DFT results

Crystal; Symmetry; System; Method; Remark; Result
isolated MgO(100) slab of 8 cation planes built from the B1 (Fm-3m) phase; -; in-plane lattice relaxed, with areas as cut, bare; r2SCAN+rVV10; not checked against measurements; "mean Bader charge of the cations in cation layer 1, counted inward from the surface and averaged over the two faces 1.68 e; mean Bader charge of the cations in cation layer 2, counted inward from the surface and averaged over the two faces 1.66 e; mean Bader charge of the cations in cation layer 3, counted inward from the surface and averaged over the two faces 1.67 e; mean Bader charge of the cations in cation layer 4, counted inward from the surface and averaged over the two faces 1.67 e"
inward diffusion of H at the stepped Mo(321) surface; -; the most weakly bound atom of an adsorbed layer of 10.8 H atoms/nm² (6 per cell), with the others left on the surface, from its most stable site on the surface to that up to 2.15 Å deep; RPBE on rescaled rev-vdW-DF2 geometries; "not checked against measurements; a lower route may have been missed"; zero-point-exclusive overall barrier height 1.29 eV
one Cr atom on free-standing monolayer 1H-MoS2 with O in place of one S of the upper face; -; at its deepest site; r2SCAN+rVV10; -; "out-of-plane position relative to the sheet centre plane 2.32 Å; Bader charge of Cr 1.09 e; Hirshfeld moment on Cr 3.80 μB; net magnetic moment (spin) 4 μB; shortest Cr–O distance d_min 1.83 Å; shortest Cr–S distance d_min 2.45 Å"
dimerized Si(100) slab (2×1 reconstruction, one terminal H per dimer atom); -; loss peak (mostly the Si-H stretch of SiH bonded to three Si) in the infrared difference spectrum (after less before, reacting groups only, field normal to the surface, 20 cm-1 line width) of the step Si-H* + AlMe3 → Si-AlMe2* + CH4, 1.2 nm² cell; r2SCAN+rVV10; "not checked against measurements; this method's intensities are noisy on Si and Ge, and weak ones by twofold or more; the product may have lower forms"; infrared (IR) absorption intensity lost per simulation cell, as for one line of the same height 17 km/mol
polar orthorhombic (Pca21) ZrO2 with N on 3.12% of the anion sites and F on 3.12% of the anion sites; -; stress-free, Zr32O60N2F2 cell; r2SCAN+rVV10; -; "effective coordination number (ECN) of Zr 6.7; mean bond length of zirconium atoms 2.149 Å; effective coordination number (ECN) of O 3.4; mean bond length of oxygen atoms 2.146 Å; effective coordination number (ECN) of N 3.9; mean bond length of nitrogen atoms 2.120 Å"
substitutional Sn on an In site with added H near the amorphous Al2O3/amorphous In3GaZn2O8 interface; -; 2.4 Å into the amorphous In3GaZn2O8 from interface 1; HSE06 hybrid DFT; "one site in one model; not checked against measurements"; reaction energy for defect passivation using H2 molecules as source or sink of atoms, Fermi level at the middle of the amorphous In3GaZn2O8 band gap (exothermic negative) -1.87 eV
low-density amorphous structure of InGaZnO4 at 5.53 grams per cubic centimetre; -; "Zn atom (neighbours O at 1.89, 1.94, 2.02 and 2.06 Å; nearest metal In at 3.06 Å), defect-free, quenched sample 4"; LAK ΔSCF on r2SCAN geometries; "not checked against measurements; a learned potential made the glass"; ΔE_B(Zn 2p) with respect to the pristine-film Zn average 0.04 eV
fluorinated wurtzite ZnO(0001), with 5.6 bridging F per nm²; -; "surface Zn atom (bonded to 3 O and F; 1.3 Å below the surface's top heavy atom; one of 6 alike)"; HSE06 ΔSCF on r2SCAN+rVV10 geometries; "its lab check passed, but had no case like this; the slab has an unscreened polarization field; its calibration, in a metal, may not carry over"; E_B(Zn 2p3/2) (E_vac = 0, calibrated to one experimental line) 1027.17 eV
Co; P63/mmc; free-standing 2.97 nm thick (0001) film, 15 atomic layers; r2SCAN on rescaled PBEsol geometries; not checked against measurements; "formation energy per atom relative to the parent bulk crystal at 0 K 0.097 eV per atom; (E − E_bulk)/A at 0 K (A the nominal surface area) 2.19 J m-2"
gas-phase reaction TaI → Ta + I; -; -; a collision-limit estimate on ωB97M-V//PBE0-D3(BJ); "not checked against measurements; spin-orbit coupling is treated only roughly; a ground state's spin is unsure"; "log10 of the upper limit to the high-pressure-limit rate constant (s⁻¹) at 200 °C -11.4; log10 of the upper limit to the high-pressure-limit rate constant (s⁻¹) at 300 °C -6.9; log10 of the upper limit to the high-pressure-limit rate constant (s⁻¹) at 400 °C -3.7"
β-Ga2O3; C2/m; Se on O's site, threefold (two octahedral Ga neighbors) O site, neutral, 1e20 defects/cm³, averaged over directions; r2SCAN + T-matrix and Boltzmann transport; this method missed its lab check; "phononic thermal conductivity k_ph at 200 K 25.6 W/m·K; phononic thermal conductivity k_ph at 400 K 12.1 W/m·K; phononic thermal conductivity k_ph at 600 K 8.05 W/m·K"
GaEt3 adsorbed on bare C54-TiSi2(001); -; coverage 0.64 per nm², intact; r2SCAN+rVV10; "the thin slab distorts; the surface is metastable, as it has a lower form; at best metastable, as a reacted form is lower in r2SCAN+rVV10"; "total Bader charge summed over the adsorbate atoms, net of nuclear charge -0.46 e; change in work function on adsorption (ΔΦ) -0.22 eV"
the gas-phase silylation IrH(CO)4 + SiH4 → Ir(SiH3)(CO)4 + H2; -; -; transition-state theory with Eckart tunneling on PBE0-D3(BJ)//ωB97X-D3(BJ); not checked against measurements; "log₁₀ of the second-order rate constant (cm³ molecule⁻¹ s⁻¹) in the infinite-pressure limit at 100 °C -43.4; log₁₀ of the second-order rate constant (cm³ molecule⁻¹ s⁻¹) in the infinite-pressure limit at 200 °C -37.1; log₁₀ of the second-order rate constant (cm³ molecule⁻¹ s⁻¹) in the infinite-pressure limit at 300 °C -32.9; log₁₀ of the second-order rate constant (cm³ molecule⁻¹ s⁻¹) in the infinite-pressure limit at 400 °C -29.9"
amorphous HfO2 with 6.7 OH/nm²; -; reaction HfCp2Me2 → Hf(C5H5)2Me* + Me* (HfCp2Me2 = bis(cyclopentadienyl)dimethylhafnium), 1.19 nm² cell, gas at 10 Pa; transition-state theory on r2SCAN+rVV10; "this method missed its lab check on sticking probabilities; a lower path may exist; one patch of a glass that a learned potential made; the product can fall back, so it assumes a further step that takes 1 s; with estimated vibrations"; "log10 of the net rate per site in s⁻¹ at 150 °C, ignoring competing reactions -4.5; log10 of the net rate per site in s⁻¹ at 250 °C, ignoring competing reactions -6.1; log10 of the net rate per site in s⁻¹ at 350 °C, ignoring competing reactions -7.6; log10 of the net rate per site in s⁻¹ at 450 °C, ignoring competing reactions -8.7"
adsorbed CCCHCHCCC on Ru(0001); -; -; rev-vdW-DF2; this method missed its lab check; E_f (vs. CH4(g), H2(g)) 8.11 eV
6-atom W cluster on the Rh(111) surface; -; lowest form found, unreacted with the surface; RPBE; "the same calculation in r2SCAN+rVV10 missed its lab check; a larger cell may hold a lower, longer shape"; "E_b/n relative to isolated adatoms (positive = attractive) 0.39 eV; energy per metal atom referenced to the bulk phase of the metal 1.36 eV; E_b = (E_slab + n E_atom − E_cluster/slab)/n 6.30 eV; fragmentation energy into adsorbed clusters of 4 and 2 atoms 1.49 eV; fragmentation energy into adsorbed clusters of 3 and 3 atoms 1.01 eV"